1. Cs2ZrSeCl4 (P4mm): r2SCAN meta-GGA electronic permittivity 3.27, lowest optical vibration 36 cm⁻¹, highest vibration at Γ, with the longitudinal shift 307 cm⁻¹, largest principal refractive index 2.11, largest principal Born charge of Zr 9.25 e
2. Ba1 F6 Mg2 (P4/mmm, #123): r2SCAN meta-GGA electronic permittivity 2.05, lowest optical vibration at Γ 120 cm⁻¹, highest vibration at Γ, with the longitudinal shift 700 cm⁻¹
3. F1 O4 Rb3 Te1 (P-43m, #215): r2SCAN meta-GGA electronic permittivity 2.32, lowest optical vibration at Γ 45 cm⁻¹, highest vibration at Γ, with the longitudinal shift 825 cm⁻¹
4. O3 S1 Ti2 (C2, #5): r2SCAN meta-GGA electronic permittivity 7.13, lowest optical vibration 29 cm⁻¹, highest vibration at Γ, with the longitudinal shift 1030 cm⁻¹, largest principal Born charge of Ti 8.56 e, largest principal refractive index 2.94
5. Au1 Na1 Te1 (Cmcm, #63): r2SCAN meta-GGA electronic permittivity 6.29, lowest optical vibration at Γ -20 cm⁻¹, highest vibration at Γ, with the longitudinal shift 194 cm⁻¹
6. Cl4 Nb1 O1 Zn1 (Cm, #8): r2SCAN meta-GGA electronic permittivity 4.17
7. α-zinc metaphosphate: r2SCAN meta-GGA electronic permittivity 2.77, lowest optical vibration at Γ 98 cm⁻¹, highest vibration at Γ, with the longitudinal shift 1339 cm⁻¹
8. Cl6 Cu1 Ho1 Sn1 (P3, #143): r2SCAN meta-GGA electronic permittivity 3.35, lowest optical vibration at Γ 48 cm⁻¹, highest vibration at Γ, with the longitudinal shift 297 cm⁻¹, mean frequency of the polar vibrations 96 cm⁻¹
9. K4Li3Be3(BF4)F12 (P3): r2SCAN meta-GGA electronic permittivity 1.78
10. HgPdS2 (P21/c): r2SCAN meta-GGA electronic permittivity 11.16
11. O21 Sc16 (P-1, #2): r2SCAN meta-GGA electronic permittivity 7.02, lowest optical vibration 92 cm⁻¹, highest vibration at Γ, with the longitudinal shift 685 cm⁻¹, largest principal Born charge of Sc 6.42 e, largest principal refractive index 2.74
12. MgBeF4 (Cmcm): r2SCAN meta-GGA electronic permittivity 1.92
13. titanium dioxide (Pmmn, #59): r2SCAN meta-GGA electronic permittivity 5.52 [measured: TiO2 (rutile, P42/mnm): electronic permittivity 7.3 (square of refractive index)]
14. Cu3 Na3 O1 Te2 (P31m, #157): r2SCAN meta-GGA electronic permittivity 7.56, lowest optical vibration 32 cm⁻¹, highest vibration at Γ, with the longitudinal shift 438 cm⁻¹, frequency of Na in step with its own copies 152 cm⁻¹
15. ScTeCl (Cccm): r2SCAN meta-GGA electronic permittivity 6.37
16. Bi1 Cl3 Cs2 F2 (Cmcm, #63): r2SCAN meta-GGA electronic permittivity 3.03